the dissociation of adsorbed SiF4 into adsorbed SiF3 and adsorbed F on the Si-terminated (011) surface of IrSi (b < a < c setting) precovered with 15.3 Si per nm² (A = 1.57 nm²) was studied in r²SCAN+rVV10//rev-vdW-DF2 (remark: the same calculation in rev-vdW-DF2 missed its lab check on clean surfaces' barriers; the surface itself rearranges; the layer is metastable; DFT didn't follow the whole path; it binds differently on the clean surface), where its transition-state destabilisation relative to the clean surface, both energies referenced to the gas (positive = less stable) equals 0.22 eV. Within HSE06 hybrid DFT, a near-interface O interstitial at SiO2 on GaN(1-100) (0.7 Å deep in a-SiO2 from interface 1, coordination 2 Ga + 1 Si (q = +2), 1 Ga + 1 Si (q = -2)) (remark: one site in one model; this method missed its lab check; includes rebonding) is found to have a mass-weighted displacement ΔQ between charge states 0 and -2 of 8.5 amu^½ Å. Within HSE06 ΔSCF on r²SCAN+rVV10 geometries, a surface Ti atom (bonded to 5 O, and to O of the adsorbate; 1.3 Å below the adsorbate-free surface's top heavy atom) beside the adsorbed product of the step O-TiI3* + H2O → O-TiI2(OH)* + HI (earlier: TiI4 binds at O-H and loses I as HI) on OH-terminated anatase TiO2(001) (4.7 terminal OH nm⁻²) (surface coverage 0.78 nm⁻²) (remark: its lab check passed, but had no case like this; the real surface's full reconstruction is left out; the product may have lower forms; less sure, as electrons probably drifted into a level that the hole pulls down; less sure for a transition metal in a compound) is found to have a ΔEB(Ti 2p3/2) relative to the substrate line of -0.25 eV. A defect pair of a calcium dopant on an aluminum site and a zinc dopant on an aluminum site in sapphire (alumina) (minimum-energy configuration at every charge state) was studied in HSE06 hybrid DFT (remark: not checked against measurements), where its lowest eigenvalue of the elastic dipole tensor in charge state 0 (positive for lattice expansion) equals 24.5 eV, its second-largest principal component of the elastic dipole tensor for charge state 0 (positive if the defect expands the lattice) equals 27.8 eV and its P1 in the 0 charge state (elastic dipole principal values ordered P1 ≥ P2 ≥ P3, positive for dilatation of the crystal) equals 37.2 eV. Within transition-state theory on rev-vdW-DF2//r²SCAN+rVV10, the etch step PF3(g) → F (on 1 Ni) + PF2 (on 1 O), which forms POF2, where the POF2 is held as an anion (PF3 breaking its P-F bond) on clean (100) surface of NiO (cell area 1.38 nm²) (remark: not checked against measurements; no Hubbard U; this method's largest rise lies between other states) is found to have a log10 of the kinetic constant in s⁻¹ for going from an intermediate over the transition state at 25 °C of 1.3, a log10 of the kinetic constant in s⁻¹ for going from an intermediate over the transition state at 250 °C of 6.6 and a log10 of the kinetic constant in s⁻¹ for going from an intermediate over the transition state at 600 °C of 9.4. An ordered monolayer of the carboxylic acid C13H26O2 (R-COOH → RCOO* + H*, R = dodecyl, H* on a surface anion) on bare tetragonal SrTiO3(001), SrO-ended (1-molecule cell, 3.3 molecules/nm²) was studied in rev-vdW-DF2 (remark: this kind of calculation missed its lab check; such tilts were far too large), where its tail-group tilt (from surface normal) equals 54 °. Within r²SCAN+rVV10, the reaction Al(THF)* + 3 F* → AlF3(THF)(g) at the added Al atom (originally bonded to 5 F) on α-AlF3(01-12) plus one AlF3 unit (cell area 1.92 nm²) (remark: not checked against measurements; a state may be metastable) is found to have an energy cost of releasing the etch product from the surface into the gas phase of 2.86 eV. Mg replacing Ga near the interface of an amorphous SiO2 layer on amorphous InGaZnO4 (at a depth of 2.7 Å in amorphous InGaZnO4 from interface 1) was studied in HSE06 hybrid DFT (remark: one site in one model; a metastable level; this method missed its lab check), where its Fermi level above the amorphous InGaZnO4 VBM at which charge states 0 and -1 have equal formation energy equals 1.00 eV.